Calculated properties

r2SCAN+rVV10 predicts that a free-standing (011) slab of polar orthorhombic (Pca21) HfO2 with 12 cation layers (c as the polar axis, uptake of 3 H2O per surface plus transfer of 1 H⁺ from the positive to the negative surface, cell area 37 Å²) (remark: the same calculation in HSE06 missed its lab check; some molecules are loosely bound and turn easily; sensitive to the arrangement of H; the k-mesh can miss a band edge) has an E_vac − E_VBM(bulk) at the positive polar surface of 6.62 eV and an E_vac − E_VBM(bulk) at the negative polar surface of 6.53 eV.

r2SCAN+rVV10 predicts that a free-standing (001) slab of polar orthorhombic (Pca21) Hf0.5Zr0.5O2 with 6 cation layers (polar axis c, Hf and Zr in alternate planes, at +3% biaxial strain, with 1 × (OH⁻ added on the positive face and H⁺ added on the negative face) per 28 Å² cell) (remark: not checked against measurements; sensitive to the arrangement of H; the k-mesh can miss a band edge) has an ionisation energy of the positively polarised face of 6.85 eV, an IP (P⁻ surface) of 6.15 eV, a P+ surface electron affinity of 2.89 eV, a depth of the conduction band minimum below the vacuum level of the negative polar face of 2.18 eV and a calculated VBM–CBM gap (counting any surface states) of 3.97 eV.

HSE06 on r2SCAN+rVV10 geometries predicts that an unsupported (001) nanosheet comprising 6 cationic layers of m-ZrO2 (P21/c) (adsorbate density 2 HCl/27 Å² on each face) (remark: this method missed its lab check; sensitive to the arrangement of H; the k-mesh can miss a band edge) has an IP (bulk VBM, average of both sides) of 9.74 eV.